In$_6$Ga$_4$As$_3$P$_3$Sb$_4$ in C222 was studied in DFT-r2SCAN, where its mass density equals 5.304 g/cm³, its average nearest-neighbor distance ⟨d$_{NN}$⟩ equals 2.558 Å, its lattice parameter along the a axis equals 6.046 Å, its lattice constant b equals 30.35 Å, its c-axis lattice parameter equals 6.048 Å and its average distance from As to its 4 nearest neighbors equals 2.616 Å. Va$_\text{Al}^{0}$ (14-fold site) in Ru$_2$NiCuAl$_2$ in P4mm (24-atom simulation cell) was studied in DFT-r2SCAN, where its density of states N(E) averaged over approximately E$_F$ ± 0.4 eV equals 0.959 states/eV per atom. A sheet of In8Te5SeS2 was studied in DFT-r2SCAN, where its ΔE$_f$ equals -0.53 eV atom⁻¹. S$_\text{Te}$ in Al$_2$Se$_2$Te in I4$_1$md (substitution level 1/8) was studied in HSE12, where its theoretical widest gap in the density of states around E$_F$ equals 3.590 eV and its theoretical gap between the highest occupied and lowest unoccupied levels equals 3.590 eV. FeIr3Zn2 in Cmmm was studied in DFT-PBEsol, where its polycrystalline longitudinal sound velocity equals 4.858 km/s, its transverse sound velocity v$_t$ of the polycrystalline aggregate equals 2.453 km/s and its Debye temperature from elastic constants equals 345.8 K. Al$_\text{i}^{0}$ in Mg$_{14}$CuAl in P-6m2 (48-atom simulation cell) was studied in DFT-PBEsol, where its density of states N(E) averaged over approximately E$_F$ ± 0.4 eV equals 0.386 states/eV per atom. Within DFT-PBEsol, Va$_\text{P}^{0}$ (site 2 of 6) in In$_6$AlP$_6$As in R3m (42-atom simulation cell) (remark: doubtful: it relaxed to a cell whose proportions differ from the given one's by over 8%) is found to have a theoretical gap between the highest occupied and lowest unoccupied levels of 0.000 eV. the Hf$_4$ZrC$_2$N$_3$ (100) surface in C2/m (film 4.7 angstroms in thickness) was studied in DFT-HSE06 (remark: doubtful: it includes the strain energy of another functional's geometry), where its specific surface energy equals 3.11 J/m^2. Within DFT-r2SCAN, Cd$_\text{Sb}$ in Sb$_2$Te$_3$ (antimony telluride) in Fdd2 (substitution level 1/12) (remark: doubtful: the cells may differ in a second way, such as a distortion that only some of them made, so their differences needn't come from the stated change) is found to have a lattice parameter along the a axis of 13.59 Å, a lattice constant b of 13.94 Å, a c-axis lattice parameter of 7.522 Å, a mean distance between the dopant and its 6 nearest neighbours of 3.143 Å and a volumetric strain based on volume per atom of -0.438 %. Va$_\text{Mg}^{0}$ in MgMn$_2$Cl$_6$ in C2/m (36-atom simulation cell) was studied in DFT-HSE06 (remark: not the ground state), where its theoretical widest gap in the density of states around E$_F$ equals 2.199 eV, its theoretical gap between the highest occupied and lowest unoccupied levels equals 1.205 eV, its net spin magnetisation per cell equals 38 μ_B and its max. atomic spin moment m$_s$ equals 4.606 μ_B. Li$_\text{Si}$ in HfNi$_2$Si$_2$ in I4/mmm (Li doping level: 10%) was studied in rMS-RPBEl, where its density of states N(E) averaged over approximately E$_F$ ± 0.4 eV equals 0.592 states/eV per atom. Within PBEsol+SOC, a film, in (001) orientation, of Sr$_2$Pd (thickness t ≈ 10 Å) is found to have a density of states N(E) averaged over approximately E$_F$ ± 0.2 eV of 0.613 states/eV per atom.